Calculated properties

Compound; Symmetry; Theory; Remark; Result
FePtAl2; P4/mmm; r²SCAN; -; "EFG V_zz (Fe) -6.00 ×10²¹ V/m²; EFG asymmetry parameter η at the Fe site 0.00; EFG V_zz (Al) -0.44 ×10²¹ V/m²; EFG asymmetry parameter η at the Al site 0.60; modulus of the aluminum nuclear quadrupole coupling e²Qq/h 1.54 MHz; highest NQR transition frequency for Al 0.436 MHz"
BaAgCmTe3; Cmcm; r²SCAN+rVV10; -; energy offset ΔE to the next same-spin valence band 0.00 eV
La4SnSbSe2; P2/m; r²SCAN+rVV10; -; formation energy -1.75 eV/atom
Na4CeNp3S8; R-3m; HSE06; -; calculated band gap 1.39 eV
Zr2AsPS2; Imm2; r²SCAN; metallic, and in good metals electrons carry most of the heat; "B/G 1.54; longitudinal speed of sound 6.39 km/s; transverse wave speed c_T 3.77 km/s; Debye-averaged speed of sound 4.17 km/s; Debye temp. 468 K; theoretical minimum κ_L 1.1 W/mK"
ordered Na0.5Li0.5AcTe2; P2/m; r²SCAN+rVV10; -; "modulus of the lithium nuclear quadrupole coupling e²Qq/h 0.012 MHz; highest NQR transition frequency for Li 0.006 MHz"
CaMg2AsP; P3m1; r²SCAN; -; "distance to the convex hull 4 meV atom⁻¹; cohesive energy E_c 3.49 eV/atom; calculated density 2.88 g cm⁻³"
BaIrAl2; R3m; r²SCAN; -; "number of electrons in occupied 5p states per Ba atom 6.0; DOS-weighted average of E − E_F over occupied Ba 5p states -13.97 eV; number of electrons in occupied 5d states per Ir atom 8.4; DOS-weighted average of E − E_F over occupied Ir 5d states -2.65 eV; number of electrons in occupied 3p states per Al atom 2.4; DOS-weighted average of E − E_F over occupied Al 3p states -3.15 eV"
ScNb(PO4)2(SO4); Cc; r²SCAN shifted to the HSE06 gap; -; "n(589 nm) at 7° from c 1.75; refractive index for 589 nm light polarised parallel to the b-axis 1.76; refractive index (589 nm, nearly ⊥ bc plane) 1.78"
BaCa2Au4; Immm; r²SCAN; -; formation energy -0.84 eV/atom
ordered Sr0.5Ca0.5Au5; Pmmm; r²SCAN; -; "modulus of the calcium nuclear quadrupole coupling e²Qq/h 2.71 MHz; highest NQR transition frequency for Ca 0.580 MHz"
Mg8Ni2Rh; C2/m; r²SCAN; -; DOS(E_F) 0.39 per eV per atom